Computed values

## Lu₈Bi₇TaO₃₂ in No. 5
r²SCANh results
calculated band gap: 2.17 eV

## PbSb2O6-type calcium metaantimonate (0001) surface in No. 162
band alignment in G0W0 (on r²SCAN's bands) results
ionisation energy by G0W0: 7.40 eV
electron affinity by G0W0: 1.82 eV
margin for making hydrogen at pH 7 by G0W0: 2.21 eV
margin for making oxygen at pH 7 by G0W0: 2.15 eV
limiting margin for splitting neutral water by G0W0 at the most stable face: 2.15 eV

## PdIn₃ in No. 63, neutral Pd vacancy, Pd-rich
r2SCAN results
defect formation energy: 1.66 eV

## ThCu₂Ge₂ (103) surface in No. 139
PBEsol results
work function: 3.85 eV

## rock-salt tin arsenide
r2SCAN results
energy of formation: -0.05 eV per atom

## FeCo5 in Cmmm, (010) surface
r2SCAN results
work function: 4.43 eV

## gamma-Fe₂WO₆
r²SCAN+U results
largest atomic moment: 3.96 μB
magnetisation: 0.00 T
lead of parallel spins over the best other order: -97 meV per magnetic atom

## LaFeGe in No. 2
r2SCAN results
density: 6.63 g/cm³
energy above competing phases: 205 meV/atom
cohesive energy: 4.58 eV/atom
states at Fermi level: 0.51 per eV per atom

## HfGe₁₁N₁₆ (101) surface in No. 6
r2SCAN results
remark: may be polar
surface energy: 1.67 J/m²

## Ca₃YTe₄ in No. 65
r²SCAN+rVV10 results
net moment: 0.00 μB per atom

## Ba₂Ni₂Si in No. 166
r2SCAN results
volume: 27.2 Å³ per atom

## iron(III) niobate (FeNbO₄) in No. 12, (110)-oriented surface
r2SCAN results
surface energy: 0.80 J/m²